Compound, Symmetry, System, Theory, ¹⁷O A-tensor eigenvalue of smallest magnitude [MHz], Oxygen-17 hyperfine interaction tensor eigenvalue with the middle absolute value [MHz], ¹⁷O A-tensor eigenvalue of largest magnitude [MHz], Core-polarisation term of the isotropic ¹⁷O HFCC [MHz]
monoclinic HfO2, #14, "Hg_Hf, charge -1, spin 1/2, about C1 symmetry, nucleus: O with 2 Hf at 2.01 to 2.07 Å and 1 Hg at 2.12 Å, 2.69 Å from the atom with the most spin", HSE06, -16.0, -17.0, -122, 30.1
α-Al2O3, -, "F_O-Zr_Al complex, charge -1, spin 1/2, about C1 symmetry, nucleus: O with 4 Al at 1.86 to 1.99 Å, 3.27 Å from the atom with the most spin", HSE06, -19.6, -20.1, -26.8, 1.22